An O atom (bonded to 1 In and 2 Ga at 1.83 to 2.44 Å) in non-crystalline In-Ga oxide of metal composition In:Ga = 1:2 (defect-free, melt-quenched sample 2) was studied in HSE06 on r²SCAN geometries (remark: such values missed their lab check; a learned potential made the glass), where its electric quadrupole coupling constant C_Q of the O-17 nucleus equals 4.79 MHz.
An O atom (bonded to 2 In and 2 Zn at 1.97 to 2.25 Å) in amorphous In-Ga-Zn-O (In:Ga:Zn = 5:1:6) (defect-free, melt-quenched sample 1) was studied in r²SCAN with semicore states (remark: such values missed their lab check; a learned potential made the glass), where its electric quadrupole coupling constant C_Q of the O-17 nucleus equals -2.19 MHz.
Within r²SCAN, an O atom (bonded to 1 In, 2 Ga and 1 Zn; 3.68 Å from the defect) at interstitial H (charge -1; as a hydroxyl; nearest metals Zn at 2.4 Å, Zn at 2.5 Å, Ga at 2.5 Å, Ga at 2.5 Å and In at 2.8 Å) in amorphous InGaZnO4 (remark: such values missed their lab check; a learned potential made the glass; metals trap two of the electrons, and in HSE06 such forms are almost never as stable as charge +1; the sign means little, as η is near 1) is found to have an electric quadrupole coupling constant C_Q of the O-17 nucleus of -2.62 MHz and an asymmetry parameter η of the electric field gradient tensor of 0.97.
An O atom (bonded to 3 In and 1 Zn; 3.99 Å from the defect) at an O vacancy (charge 0; the missing O was bonded to 1 In, 1 Ga and 2 Zn; nearest metals Ga at 1.7 Å, In at 1.9 Å, Zn at 2.4 Å, Zn at 2.9 Å and Zn at 2.9 Å) in amorphous In-Ga-Zn oxide (In:Ga:Zn = 3:1:2) was studied in HSE06 on r²SCAN geometries (remark: such values missed their lab check; a learned potential made the glass; includes a lasting rearrangement of the glass), where its electric quadrupole coupling constant C_Q of the O-17 nucleus equals -1.62 MHz.